Simulation summary

cadmium difluoride [Pnma, #62], biaxial ε∥ = +1%, (010) plane
functional: DFT-PBEsol
remark: doubtful
directionally averaged hole effective mass (harmonic mean): 5.434 m_0